{"compound": "C2H5/Ni2Al3(10-11) (Al-terminated)", "method": "rev-vdW-DF2", "remark": "this method missed its lab check", "formation energy (reference species: CH4(g), H2(g)) [eV]": 0.47}
{"compound": "CHOH on Cl-precovered Ir(111) (7.8 Cl/nm²)", "system": "slab cell with a surface area of 1.03 nm²", "method": "RPBE//rev-vdW-DF2", "remark": "the same calculation in rev-vdW-DF2 missed its lab check on clean surfaces; the layer rearranges into a higher form than its reference, and a lower one may exist; the search may have missed a lower arrangement of the layer", "energy of formation from CH4(g), H2O(g) and H2(g) [eV]": 2.02, "ΔE_ads relative to the clean surface (positive = weaker adsorption) [eV]": 0.47}
{"compound": "CH2OH on the (211) surface of rhodium precovered with 2.8 CH2CHCH2 species per nm²", "system": "slab cell with a surface area of 1.07 nm²", "method": "optB88-vdW//rev-vdW-DF2", "remark": "the same calculation in rev-vdW-DF2 missed its lab check on clean surfaces", "energy of formation from CH4(g), H2O(g) and H2(g) [eV]": 0.90, "ΔE_ads relative to the clean surface (positive = weaker adsorption) [eV]": 0.36}
{"compound": "SiH3 on O-precovered Ru(10-15) (8.9 O/nm²)", "system": "slab cell with a surface area of 1.35 nm²", "method": "optB88-vdW//rev-vdW-DF2", "remark": "the same calculation in rev-vdW-DF2 missed its lab check on clean surfaces; the layer rearranges into a higher form than its reference, and a lower one may exist; the search may have missed a lower arrangement of the layer", "formation energy (reference species: SiH4(g), H2(g)) [eV]": -1.63}
{"compound": "Cu(cyclo[CH2CH2CHCHCH2CHCHCH]) adsorbed on Al/Cu-terminated η2-CuAl(001) (axes b < c < a)", "method": "RPBE//rev-vdW-DF2", "remark": "the same calculation in rev-vdW-DF2 missed its lab check", "formation energy relative to Cu(s), CH4(g) and H2(g) [eV]": 10.04}
{"compound": "interstitial O near the interface of amorphous HfO2 on amorphous InGa3Zn2O8", "system": "6.3 Å into the amorphous InGa3Zn2O8 from interface 1, bonded to 1 Ga + 1 O at charge +1, bonded to 1 Ga + 1 In + 2 Zn at charge -2, Fermi level at the VBM of amorphous InGa3Zn2O8, against O2 molecules", "method": "HISS", "remark": "one site in one model; not checked against measurements", "defect formation energy E_f for q = +1 [eV]": -1.13, "defect formation energy E_f for q = 0 [eV]": 0.57}
{"compound": "CH2CHCH2* on Al/Cu-terminated θ-CuAl2(101)", "method": "r²SCAN+rVV10//rev-vdW-DF2", "remark": "the same calculation in rev-vdW-DF2 missed its lab check; the surface itself rearranges", "formation energy (reference species: CH4(g), H2(g)) [eV]": 2.86}
{"compound": "HCOO on the (110) surface of molybdenum precovered with 3.6 PF3 species per nm²", "system": "slab cell with a surface area of 1.12 nm²", "method": "RPBE//rev-vdW-DF2", "remark": "the same calculation in rev-vdW-DF2 missed its lab check on clean surfaces", "energy of formation from H2O(g), CH4(g) and H2(g) [eV]": 0.88, "ΔE_ads relative to the clean surface (positive = weaker adsorption) [eV]": -0.10}